First-principles data

rev-vdW-DF2 predicts that an ordered monolayer of the thiol C6HF5S (R-SH → RS* + H*, R = pentafluorophenyl, H* on a surface anion) on clean (-111) surface of monoclinic ZrO2 (2.25 molecules per nm², 1 per cell) (remark: this kind of calculation missed its lab check; such changes were mostly too negative) has a change in work function on coating (the step in the vacuum level, with no band bending) of 0.24 eV.